1. trigonal Li₂SrSe₂ (#164): PBEsol softest optical mode frequency at q = 0 (negative if unstable) 101.0 cm^-1, average ε_∞ 4.942, long-wavelength refractive index n_∞ averaged over polarisation directions 2.223, birefringence (n_e − n_o) -0.006
2. orthorhombic HRhS₂ (#31): rVV10 softest optical mode frequency at q = 0 (negative if unstable) 96.24 cm^-1
3. Pb4SnSSe4 (I4/m): PET-OMat-S (machine-learned potential) softest optical mode frequency at q = 0 (negative if unstable) -100.0 cm^-1
4. tetragonal Sc₅Co₄Cu (#123): SevenNet-l3i5 (machine-learned potential) softest optical mode frequency at q = 0 (negative if unstable) 43.91 cm^-1